| crystal | symmetry | system | theory | result |
|---|---|---|---|---|
| Al3AsSb2 | I-4m2 | -3.6% biaxial strain in the (001) plane, other dimensions held | r2SCAN | E(ε) − E(0) 33.35 meV/atom; half-trace of the in-plane stress tensor (compression negative) -5.889 GPa |
| tetradymite (Bi$_2$Te$_2$S) | - | -2% uniaxial strain along [11-20] | LDA | E(ε) − E(0) 2.318 meV/atom; σ (uniaxial, tension positive) -1.264 GPa |